First-principles data

Calculations on AgAu$_5$Zn$_2$ in Immm with r²SCAN yield an absorptive part ε$_2$ of the interband dielectric function averaged from 800 to 2500 nm of 30.
With r²SCAN, we obtain for ZrGeSi in Cmcm an absorptive part ε$_2$ of the interband dielectric function averaged from 800 to 2500 nm of 36.
With r²SCAN, we obtain for La$_3$Ge$_4$ in Cmcm an absorptive part ε$_2$ of the interband dielectric function averaged from 800 to 2500 nm of 27.
With r²SCAN, we obtain for Mg$_3$Au$_4$Ga in P4/mmm an absorptive part ε$_2$ of the interband dielectric function averaged from 800 to 2500 nm of 43.
Calculations on Pt2P in Cmc21 with r²SCAN yield an absorptive part ε$_2$ of the interband dielectric function averaged from 800 to 2500 nm of 34.
Calculations on SrPdCu4 in F-43m with r²SCAN yield an absorptive part ε$_2$ of the interband dielectric function averaged from 800 to 2500 nm of 41.
Calculations on ordered Hf$_{0.5}$Zr$_{0.5}$CuGa in P$\bar{6}$m2 with r²SCAN yield an absorptive part ε$_2$ of the interband dielectric function averaged from 800 to 2500 nm of 32.
With r²SCAN, we obtain for Y$_3$Ge$_2$Se in Immm an absorptive part ε$_2$ of the interband dielectric function averaged from 800 to 2500 nm of 17.